Simulation summary

At the r2SCAN+rVV10 level, ScSnF5·H2O (Cm) shows a modulus of elasticity in shear of 21 GPa and a Young's modulus of elasticity of 51 GPa.

According to DFT (r2SCAN), Zr3C2Sb2 (R-3m) has a modulus of elasticity in shear of 30 GPa and a Young's modulus of elasticity of 76 GPa.

According to r2SCAN+rVV10, Zn4Co4La7LiNaB4 (I4mm) has a modulus of elasticity in shear of 30 GPa and a Young's modulus of elasticity of 74 GPa.

According to DFT (r2SCAN), V2La2NaKO8 (P4/nmm) has a modulus of elasticity in shear of 49 GPa and a Young's modulus of elasticity of 127 GPa.